First-principles data

| Formula | Space group | Method | Result |
|---|---|---|---|
| Al3B28 | P1 | r²SCAN | mean atoms-in-molecules (AIM) charge on Al 2.27 e; mean atoms-in-molecules (AIM) charge on B -0.24 e |
| C10H8Cl2Cu2N2 | P-1 | r²SCAN+rVV10 | mean atoms-in-molecules (AIM) charge on N -1.31 e; mean atoms-in-molecules (AIM) charge on H 0.09 e; mean atoms-in-molecules (AIM) charge on Cu 0.58 e; mean atoms-in-molecules (AIM) charge on C 0.20 e; mean atoms-in-molecules (AIM) charge on Cl -0.61 e |
| Mg14MnZn | P-6m2 | r²SCAN | mean atoms-in-molecules (AIM) charge on Mg 0.60 e; mean atoms-in-molecules (AIM) charge on Mn -4.14 e; mean atoms-in-molecules (AIM) charge on Zn -2.49 e |
| NaBa3Nd3Si6O20 | Ama2 | r²SCAN | mean atoms-in-molecules (AIM) charge on Na 0.90 e; mean atoms-in-molecules (AIM) charge on Ba 1.66 e; mean atoms-in-molecules (AIM) charge on Nd 2.28 e; mean atoms-in-molecules (AIM) charge on Si 3.31 e; mean atoms-in-molecules (AIM) charge on O -1.63 e |
| Sc3Ni2Si4 | Pnma | r²SCAN | mean atoms-in-molecules (AIM) charge on Sc 1.53 e; mean atoms-in-molecules (AIM) charge on Ni -0.79 e; mean atoms-in-molecules (AIM) charge on Si -0.76 e |
| Mg3Al2N4 | C2/c | r²SCAN | mean atoms-in-molecules (AIM) charge on Mg 1.70 e; mean atoms-in-molecules (AIM) charge on Al 2.46 e; mean atoms-in-molecules (AIM) charge on N -2.51 e |
| ScMgCuAg | F-43m | r²SCAN | mean atoms-in-molecules (AIM) charge on Sc 1.53 e; mean atoms-in-molecules (AIM) charge on Mg 1.54 e; mean atoms-in-molecules (AIM) charge on Cu -1.39 e; mean atoms-in-molecules (AIM) charge on Ag -1.68 e |
| Ta5GaSn2 | I4/mcm | r²SCAN | mean atoms-in-molecules (AIM) charge on Ta 0.56 e; mean atoms-in-molecules (AIM) charge on Ga -0.92 e; mean atoms-in-molecules (AIM) charge on Sn -0.95 e |
| Cs2RbIrO4 | I-4m2 | r²SCAN | mean atoms-in-molecules (AIM) charge on Cs 0.85 e; mean atoms-in-molecules (AIM) charge on Rb 0.87 e; mean atoms-in-molecules (AIM) charge on Ir 1.61 e; mean atoms-in-molecules (AIM) charge on O -1.05 e |
| LaCrSe3 | Pnma | r²SCAN | mean atoms-in-molecules (AIM) charge on La 1.84 e; mean atoms-in-molecules (AIM) charge on Cr 1.26 e; mean atoms-in-molecules (AIM) charge on Se -1.03 e |
| Ni4Pt3Zn | C2 | r²SCAN | mean atoms-in-molecules (AIM) charge on Ni 0.26 e; mean atoms-in-molecules (AIM) charge on Pt -0.55 e; mean atoms-in-molecules (AIM) charge on Zn 0.61 e |
| Sr7Nb6O21 | R-3 | r²SCAN | mean atoms-in-molecules (AIM) charge on Sr 1.64 e; mean atoms-in-molecules (AIM) charge on Nb 2.71 e; mean atoms-in-molecules (AIM) charge on O -1.32 e |